Computed values

Re2Se3Te (P3m1, no. 156); optB88-vdW; formation energy: 0.06 eV/atom
MgHfO3 (magnesium hafnium oxide) (C2/m, no. 12); revPBE (remark: doubtful: it includes the strain energy of another functional's geometry); formation energy: -2.79 eV/atom
InGaNSb (Cm, no. 8); PET-MAD-S 1.6 (machine-learned potential) (remark: doubtful: it includes the strain energy of another functional's geometry); formation energy: -0.03 eV/atom
intermetallic YCu4Al8 (I4/mmm, no. 139); PBEsol (remark: doubtful: it includes the strain energy of another functional's geometry); formation energy: -0.32 eV/atom
ilmenite-type ZnSnO3; LDA; formation energy: -1.87 eV/atom
HfZrO4 (hafnium zirconium oxide) (I41/a, no. 88); LAK (remark: doubtful: it includes the strain energy of another functional's geometry); formation energy: -3.84 eV/atom
Ga3AlO6 (gallium aluminum oxide) (R32, no. 155), ordered, space group R32, 38% unlike pairs; revPBE (remark: doubtful: it includes the strain energy of another functional's geometry); formation energy: -1.91 eV/atom
HgCd3S3Se (P3m1, no. 156); LDA (remark: doubtful: it includes the strain energy of another functional's geometry); formation energy: -0.52 eV/atom
SnGe2Sb2Te6 (R3m, no. 160); MS2 (remark: doubtful: it includes the strain energy of another functional's geometry); formation energy: -0.10 eV/atom
Cs2Al2V2O9 (cesium aluminum vanadium oxide) (P-1, no. 2); PBE+U; formation energy: -2.77 eV/atom
intermetallic MnFeCoNi (P2/m, no. 10); MACE-MPA-0 (machine-learned potential); formation energy: 0.04 eV/atom
FePSe3 (C2/m, no. 12); rev-vdW-DF2; formation energy: -0.16 eV/atom
Ca2GaSbO6 (P4/mmm); MACE-MPA-0 (machine-learned potential); formation energy: -2.28 eV/atom
CaZn3S4 (calcium zinc sulfide) (P3m1, no. 156); PBEsol; formation energy: -1.01 eV/atom
AlGaO3 (aluminum gallium oxide) (R3c, no. 161); RPBE (remark: doubtful: it includes the strain energy of another functional's geometry); formation energy: -2.17 eV/atom
ZrPtSe4 (zirconium platinum selenide) (P-3m1, no. 164); PBE+D3(BJ); formation energy: -0.86 eV/atom